Task: estimate the binary-encounter-Bethe (BEB) theory on G0W0 levels//ωB97X-D3(BJ) result for gaseous Si2H5(NiPr2) (name: (diisopropylamino)disilane) (remark: not checked against measurements).
Answer: 70 eV total electron ionisation (EI) cross-section 28.8 Å², 100 eV total electron ionisation (EI) cross-section 27.6 Å², 200 eV total electron ionisation (EI) cross-section 21.3 Å², 500 eV total electron ionisation (EI) cross-section 12.2 Å² and 1000 eV total electron ionisation (EI) cross-section 7.33 Å²

Q: What does binary-encounter-Bethe (BEB) theory on G0W0 levels//ωB97X-D3(BJ) give for gaseous MgMe2 (name: dimethylmagnesium) (remark: not checked against measurements)?
A: The 70 eV total electron ionisation (EI) cross-section is 10.1 Å², the 100 eV total electron ionisation (EI) cross-section is 9.45 Å², the 200 eV total electron ionisation (EI) cross-section is 7.09 Å², the 500 eV total electron ionisation (EI) cross-section is 3.99 Å² and the 1000 eV total electron ionisation (EI) cross-section is 2.37 Å².

Q: What does binary-encounter-Bethe (BEB) theory on G0W0 levels//ωB97X-D3(BJ) give for gaseous Si(SiMe3)Cl2 (name: dichloro(trimethylsilyl)silicon) (remark: not checked against measurements)?
A: The 70 eV total electron ionisation (EI) cross-section is 23.5 Å², the 100 eV total electron ionisation (EI) cross-section is 22.2 Å², the 200 eV total electron ionisation (EI) cross-section is 16.9 Å², the 500 eV total electron ionisation (EI) cross-section is 9.57 Å² and the 1000 eV total electron ionisation (EI) cross-section is 5.71 Å².

Q: What does binary-encounter-Bethe (BEB) theory on G0W0 levels//ωB97X-D3(BJ) give for gaseous SiFI2 (name: fluorodiiodosilyl radical) (remark: not checked against measurements)?
A: The 70 eV total electron ionisation (EI) cross-section is 14.5 Å², the 100 eV total electron ionisation (EI) cross-section is 13.5 Å², the 200 eV total electron ionisation (EI) cross-section is 10.1 Å², the 500 eV total electron ionisation (EI) cross-section is 5.70 Å² and the 1000 eV total electron ionisation (EI) cross-section is 3.40 Å².

Q: What does binary-encounter-Bethe (BEB) theory on G0W0 levels//ωB97X-D3(BJ) give for gaseous P(SiMe3)Cl2 (name: dichloro(trimethylsilyl)phosphine) (remark: not checked against measurements)?
A: The 70 eV total electron ionisation (EI) cross-section is 23.7 Å², the 100 eV total electron ionisation (EI) cross-section is 22.5 Å², the 200 eV total electron ionisation (EI) cross-section is 17.1 Å², the 500 eV total electron ionisation (EI) cross-section is 9.72 Å² and the 1000 eV total electron ionisation (EI) cross-section is 5.80 Å².

Task: estimate the binary-encounter-Bethe (BEB) theory on G0W0 levels//ωB97X-D3(BJ) result for gaseous Zr(CH2tBu)Cl3 (name: trichloro(neopentyl)zirconium) (remark: not checked against measurements).
Answer: 70 eV total electron ionisation (EI) cross-section 29.0 Å², 100 eV total electron ionisation (EI) cross-section 27.9 Å², 200 eV total electron ionisation (EI) cross-section 21.7 Å², 500 eV total electron ionisation (EI) cross-section 12.6 Å² and 1000 eV total electron ionisation (EI) cross-section 7.55 Å²

Q: What does binary-encounter-Bethe (BEB) theory on G0W0 levels//ωB97X-D3(BJ) give for gaseous WHF4 (name: tetrafluorohydridotungsten) (remark: not checked against measurements)?
A: The 70 eV total electron ionisation (EI) cross-section is 8.83 Å², the 100 eV total electron ionisation (EI) cross-section is 9.39 Å², the 200 eV total electron ionisation (EI) cross-section is 8.52 Å², the 500 eV total electron ionisation (EI) cross-section is 5.59 Å² and the 1000 eV total electron ionisation (EI) cross-section is 3.55 Å².

Task: estimate the binary-encounter-Bethe (BEB) theory on G0W0 levels//ωB97X-D3(BJ) result for gaseous tBuSH (name: tert-butanethiol) (remark: not checked against measurements).
Answer: 70 eV total electron ionisation (EI) cross-section 16.0 Å², 100 eV total electron ionisation (EI) cross-section 15.3 Å², 200 eV total electron ionisation (EI) cross-section 11.9 Å², 500 eV total electron ionisation (EI) cross-section 6.81 Å² and 1000 eV total electron ionisation (EI) cross-section 4.09 Å²

Q: What does binary-encounter-Bethe (BEB) theory on G0W0 levels//ωB97X-D3(BJ) give for gaseous TeF2 (name: tellurium difluoride) (remark: not checked against measurements)?
A: The 70 eV total electron ionisation (EI) cross-section is 6.70 Å², the 100 eV total electron ionisation (EI) cross-section is 6.72 Å², the 200 eV total electron ionisation (EI) cross-section is 5.64 Å², the 500 eV total electron ionisation (EI) cross-section is 3.49 Å² and the 1000 eV total electron ionisation (EI) cross-section is 2.16 Å².

Q: What does binary-encounter-Bethe (BEB) theory on G0W0 levels//ωB97X-D3(BJ) give for gaseous SiCl(NH2)2 (name: diamidochlorosilicon) (remark: not checked against measurements)?
A: The 70 eV total electron ionisation (EI) cross-section is 12.4 Å², the 100 eV total electron ionisation (EI) cross-section is 11.9 Å², the 200 eV total electron ionisation (EI) cross-section is 9.26 Å², the 500 eV total electron ionisation (EI) cross-section is 5.34 Å² and the 1000 eV total electron ionisation (EI) cross-section is 3.21 Å².

Q: What does binary-encounter-Bethe (BEB) theory on G0W0 levels//ωB97X-D3(BJ) give for gaseous ReO2 (name: rhenium dioxide) (remark: not checked against measurements)?
A: The 70 eV total electron ionisation (EI) cross-section is 8.05 Å², the 100 eV total electron ionisation (EI) cross-section is 8.09 Å², the 200 eV total electron ionisation (EI) cross-section is 6.81 Å², the 500 eV total electron ionisation (EI) cross-section is 4.20 Å² and the 1000 eV total electron ionisation (EI) cross-section is 2.60 Å².

Q: What does binary-encounter-Bethe (BEB) theory on G0W0 levels//ωB97X-D3(BJ) give for gaseous NiHI (name: hydridoiodonickel) (remark: not checked against measurements)?
A: The 70 eV total electron ionisation (EI) cross-section is 9.16 Å², the 100 eV total electron ionisation (EI) cross-section is 8.77 Å², the 200 eV total electron ionisation (EI) cross-section is 7.05 Å², the 500 eV total electron ionisation (EI) cross-section is 4.36 Å² and the 1000 eV total electron ionisation (EI) cross-section is 2.74 Å².

Q: What does binary-encounter-Bethe (BEB) theory on G0W0 levels//ωB97X-D3(BJ) give for gaseous MoF(NH2) (name: amidofluoromolybdenum) (remark: not checked against measurements)?
A: The 70 eV total electron ionisation (EI) cross-section is 9.93 Å², the 100 eV total electron ionisation (EI) cross-section is 9.83 Å², the 200 eV total electron ionisation (EI) cross-section is 8.10 Å², the 500 eV total electron ionisation (EI) cross-section is 4.93 Å² and the 1000 eV total electron ionisation (EI) cross-section is 3.03 Å².

Task: estimate the binary-encounter-Bethe (BEB) theory on G0W0 levels//ωB97X-D3(BJ) result for gaseous Zr(NMe2)3(O2CH) (name: tris(dimethylamido)(formato)zirconium) (remark: not checked against measurements).
Answer: 70 eV total electron ionisation (EI) cross-section 36.4 Å², 100 eV total electron ionisation (EI) cross-section 35.7 Å², 200 eV total electron ionisation (EI) cross-section 28.6 Å², 500 eV total electron ionisation (EI) cross-section 16.9 Å² and 1000 eV total electron ionisation (EI) cross-section 10.3 Å²

Q: What does binary-encounter-Bethe (BEB) theory on G0W0 levels//ωB97X-D3(BJ) give for gaseous PH2(NEt2) (name: (diethylamino)phosphine) (remark: not checked against measurements)?
A: The 70 eV total electron ionisation (EI) cross-section is 18.8 Å², the 100 eV total electron ionisation (EI) cross-section is 18.0 Å², the 200 eV total electron ionisation (EI) cross-section is 14.0 Å², the 500 eV total electron ionisation (EI) cross-section is 8.09 Å² and the 1000 eV total electron ionisation (EI) cross-section is 4.87 Å².

Task: estimate the binary-encounter-Bethe (BEB) theory on G0W0 levels//ωB97X-D3(BJ) result for gaseous SbH2(NCO) (name: dihydrido(isocyanato)antimony) (remark: not checked against measurements).
Answer: 70 eV total electron ionisation (EI) cross-section 9.77 Å², 100 eV total electron ionisation (EI) cross-section 9.50 Å², 200 eV total electron ionisation (EI) cross-section 7.55 Å², 500 eV total electron ionisation (EI) cross-section 4.44 Å² and 1000 eV total electron ionisation (EI) cross-section 2.70 Å²